First-principles data

crystal, symmetry, case, functional, remark, result
TaN, "Fm-3m, cubic", "free-standing [100] nanowire (d = 0.99 nm), modeled as a periodic Ta16N16 cell of 32 atoms", r2SCAN meta-GGA, "this method missed its lab check on elements' work functions; magnetic here, unlike the bulk, perhaps spuriously", Φ 3.23 eV
surface-bound NH3 on the (100) facet of iridium, -, supercell area of 1.19 nm², rev-vdW-DF2, -, surface work function at 0.8 adsorbates/nm² 4.90 eV; average Bader charge per adsorbate at a coverage of 0.8 nm⁻² 0.23 e; surface work function at 3.4 adsorbates/nm² 3.01 eV; average Bader charge per adsorbate at a coverage of 3.4 nm⁻² 0.17 e; surface work function at 5.0 adsorbates/nm² 2.46 eV; average Bader charge per adsorbate at a coverage of 5.0 nm⁻² 0.10 e
"molybdenum (100) surface, bare before adsorption, with 10.1 × 10¹⁴ Br atoms/cm² adsorbed", -, 0.79 nm² supercell, r2SCAN+rVV10, r2SCAN+rVV10's magnetism here may be an artefact; this method missed its lab check on level shifts, "electron work function 4.77 eV; work-function difference, modified minus unmodified surface 0.62 eV"
AlNb3, "Pm-3n, cubic", "suspended (100)-oriented film, 1.5 nm in thickness,, 11-layer slab, Al/Nb-terminated on both sides", PBEsol on rescaled r2SCAN geometries, this method missed its lab check on elements' work functions, Φ 4.28 eV
PtAl2, Fm-3m, "free-standing 0.63 nm thick (110) film, 3 atomic layers", RPBE on rescaled r2SCAN geometries, this method missed its lab check on elements' work functions, Φ 4.40 eV
PdSi, "Pnma, orthorhombic", "free-standing [100] nanowire (d = 0.97 nm), modeled as a periodic Pd14Si14 cell of 28 atoms", RPBE on rescaled r2SCAN geometries, this method missed its lab check on elements' work functions; partly reconstructed from the ideal cut, Φ 4.55 eV
initially clean ZrN(100) with 4.8 nm⁻² N exchanged for O, -, 0.84 nm² supercell, RPBE//r2SCAN+rVV10, -, "electron work function 2.27 eV; work-function difference, modified minus unmodified surface 0.14 eV"
NbAs, "I4_1md, tetragonal", "suspended (112)-oriented film, 0.68 nm in thickness,, 6 atomic layers thick, inequivalent surfaces, Nb-terminated top covered by an ordered nitrogen overlayer at 3.2 atoms nm⁻²", r2SCAN meta-GGA, "this method missed its lab check on elements' work functions; magnetic here, unlike the bulk, perhaps spuriously", "electron work function W, mean of the top and bottom sides 4.76 eV"
Ti, "P6_3/mmc, hexagonal", "free-standing [10-10] nanowire (d = 1.02 nm), 24 atoms/cell", RPBE on rescaled r2SCAN geometries, this method missed its lab check on elements' work functions, Φ 3.31 eV
Al/Cu-terminated θ-CuAl2(101) slab with adsorbed CH3CH(CH2)CH3, -, supercell area of 1.41 nm², rev-vdW-DF2, -, surface work function at 0.7 adsorbates/nm² 4.45 eV; average Bader charge per adsorbate at a coverage of 0.7 nm⁻² -0.68 e; surface work function at 1.4 adsorbates/nm² 4.33 eV; average Bader charge per adsorbate at a coverage of 1.4 nm⁻² -0.68 e; surface work function at 2.1 adsorbates/nm² 4.20 eV; average Bader charge per adsorbate at a coverage of 2.1 nm⁻² -0.68 e
Ta, Im-3m, "free-standing 2.96 nm thick (111) film, 31 atomic layers", RPBE on rescaled r2SCAN geometries, this method missed its lab check on elements' work functions, Φ 3.64 eV
CoSi, P213, "free-standing 1.75 nm thick (100) film, 32 atomic layers, both faces Co/Si-terminated and cut 0.87 Å above the next Co/Si layer, with 5.2 H atoms/nm² adsorbed in an ordered layer on the top face", RPBE on rescaled r2SCAN geometries, this method missed its lab check on elements' work functions, "electron work function W, mean of the top and bottom sides 4.47 eV"